Calculated properties

Within HSE06 at r2SCAN's lattice, N on O's site next to a vacancy of In in InGaZnO4 [P2/m] (Ga and Zn ordered in rows, charge +1, C1 symmetry) (remark: the defect has a further local mode, which wasn't calculated) is found to have an interatomic distance d_N–O from the defect N, averaged over 2 adjacent O atoms of 1.365 angstrom.
Within DD-r2SCAN, an arsenic substitutional on oxygen (AsO) in sapphire (aluminum oxide) (N↑ − N↓ equivalent to 1 μB at q = 0 and 0 μB at q = -1) (remark: such values missed their lab check) is found to have a vertical emission energy for radiative capture of an electron by the defect in charge state 0 of 3.19 eV, a vertical absorption energy for exciting an electron from the defect at charge -1 to the conduction band of 5.64 eV, a vertical emission energy for radiative capture of a hole by the defect in charge state -1 of 4.51 eV and an optical ionization energy (vertical) for hole detrapping from charge 0 of 6.96 eV.
Within r2SCAN+rVV10, the reaction Co* + 2 HCl(g) + PMe3(g) → Co vacancy holding 2 H + CoCl2(PMe3)(g) at a top Co atom (originally bonded to 5 O) on clean CoO(100) surface (periodic surface cell, 1.42 nm² in area) (remark: not checked against measurements; a structure isn't fully relaxed; another spin state is close in energy) is found to have an overall reaction energy, normalized per atom removed of -1.46 eV.
Within r2SCAN+rVV10, a free-standing wurtzite (P6_3mc) GaN(0001) slab with 6 cation layers (2×2 surface unit cell, area 35 Å², 4 Cl⁻ added to the positively charged face and an equal number of H⁺ to the negatively charged face) (remark: not checked against measurements; the relaxation didn't fully converge) is found to have an average bond length in cation layer 1 from the positive polar surface of 2.031 angstrom, an average bond length in cation layer 2 from the positive polar surface of 1.950 angstrom, an average bond length in cation layer 3 from the positive polar surface of 1.950 angstrom, an average bond length in cation layer 4 from the positive polar surface of 1.951 angstrom, an average bond length in cation layer 5 from the positive polar surface of 1.953 angstrom and an average bond length in cation layer 6 from the positive polar surface of 1.939 angstrom.